At the HSE06 level, CsCoRu2O8 (space group No. 148) shows a calculated Eg (one spin channel) of 2.98 eV.

At the r2SCAN+rVV10 level, chromium thiophosphate (space group No. 12) shows an average spin moment per Cr atom including induced moments of 3 μB.

According to r2SCAN, strontium tellurite (space group No. 14) has an electron effective mass m* of 1.30 mₑ.

According to r2SCAN shifted to the HSE06 gap, LaAc2NpO8 (space group P2/m) has a static refractive index n(0) of 2.29, an electronic contribution to the dielectric constant of 5.24, an optical constant n at 589 nm of 2.48, a long-wavelength birefringence of 0.155, a refractive-index anisotropy at 589 nm of 0.149 and a direct absorption edge (α = 1 μm⁻¹) of 2.44 eV.

According to r2SCAN, YNiSn2 (space group Cmcm) has an average QTAIM charge of Y of 1.67 e, an average QTAIM charge of Ni of -0.76 e and an average QTAIM charge of Sn of -0.46 e.

At the r2SCAN level, V6GeSi (space group No. 200) shows an electric field gradient Vzz at V of 2.11 ×10²¹ V/m², an EFG asymmetry (V) of 0.99, a magnitude of the V quadrupole coupling constant of 2.66 MHz, a highest ν_NQR(V) of 0.510 MHz, an electric field gradient Vzz at Ge of 0.00 ×10²¹ V/m² and an electric field gradient Vzz at Si of 0.00 ×10²¹ V/m².

According to r2SCAN, Sc4Pt2CuAu (space group No. 166) has an occupation n_3d per Sc atom of 1.9, a scandium 3d band centre (filled states only, Fermi level at zero) of -2.61 eV, an occupation n_5d per Pt atom of 9.0, a platinum 5d band centre (filled states only, Fermi level at zero) of -3.80 eV, an occupation n_3d per Cu atom of 9.7 and a copper 3d band centre (filled states only, Fermi level at zero) of -3.23 eV.

At the r2SCAN level, CaAu2Si (space group Cmcm) shows a lightness (L*) of 75, a redness (a*) of 2, a yellowness (b*) of -4 and a chroma in the CIE L*a*b* colour space of 5.